First-principles data

ZrMoP (Pnma); r²SCAN; formation enthalpy -0.99 eV atom⁻¹
hexagonal In2TeSe2 (P6_1); r²SCAN+rVV10; formation enthalpy -0.56 eV atom⁻¹
cubic ordered Zr0.5Ti0.5Re (Fm-3m); r²SCAN; formation enthalpy -0.29 eV atom⁻¹
cubic K2TlBi (Fm-3m); r²SCAN; formation enthalpy -0.33 eV atom⁻¹
cubic ReTe2 (Pa-3); r²SCAN; formation enthalpy 0.18 eV atom⁻¹
rhombohedral CoMn2Fe3O8 (R-3m); r²SCAN; formation enthalpy -1.72 eV atom⁻¹
elpasolite Cs2KAlF6 (Fm-3m); r²SCAN0; formation enthalpy -3.53 eV atom⁻¹
rhombohedral K3OF (R-3); r²SCAN; formation enthalpy -1.82 eV atom⁻¹
Ra2Ba3Br10 (Amm2); r²SCAN+rVV10; formation enthalpy -2.52 eV atom⁻¹
monoclinic CaBe(CO3)F2 (Pm); r²SCAN; formation enthalpy -2.86 eV atom⁻¹
rhombohedral RbHg3 (R-3m); r²SCAN; formation enthalpy -0.23 eV atom⁻¹
rhombohedral FeO2 (R3); r²SCAN; formation enthalpy -1.33 eV atom⁻¹
tetragonal La3SbO4Cl4 (P4mm); r²SCAN+D3; formation enthalpy -3.03 eV atom⁻¹
orthorhombic NaLaCo2O6 (I222); r²SCAN; formation enthalpy -1.82 eV atom⁻¹
orthorhombic Ba3CuNiO5 (Pmmn); r²SCAN+U; formation enthalpy -2.16 eV atom⁻¹
tetragonal Zr2Tl3Ge2Te2 (I4/mmm); r²SCAN; formation enthalpy -0.58 eV atom⁻¹
monoclinic Ca2LaBiO6 (Pc); GGA-PBE; formation enthalpy -2.40 eV atom⁻¹
rhombohedral TlBiTe2 (R-3m); rev-vdW-DF2; formation enthalpy -0.29 eV atom⁻¹
monoclinic TlMn3AlO8 (Cm); r²SCAN+rVV10; formation enthalpy -2.22 eV atom⁻¹
tetragonal U2IrC2 (I4/mmm); r²SCAN; formation enthalpy -0.46 eV atom⁻¹
trigonal Lu2O2Se (P-3m1); r²SCAN; formation enthalpy -3.35 eV atom⁻¹
monoclinic AuO2 (P2/m); r²SCAN; formation enthalpy 0.10 eV atom⁻¹
tetragonal K2UTcO6 (P4/mbm); r²SCAN; formation enthalpy -2.46 eV atom⁻¹
triclinic NaCaP3O9 (P-1); r²SCAN; formation enthalpy -2.62 eV atom⁻¹